Task: estimate the a mean-field microkinetic model on rev-vdW-DF2 (worse than guessing on published processes) result for the CpRh(COD)/NH3/H2 thermal ALD process for Rh on Rh(111) (doses: 10 Pa for 2 s then 100 Pa for 10 s then 100 Pa for 10 s, with 5 s purges, cod: 1,5-cyclooctadiene) (remark: this model missed its lab check; the model has no sink for the precursor's carbon, so any that stays limits growth; self-limited growth).
Answer: net areal density of Rh atoms added per cycle at 300 °C 1.3 atoms/nm² and net areal density of Rh atoms added per cycle at 400 °C 1.3 atoms/nm²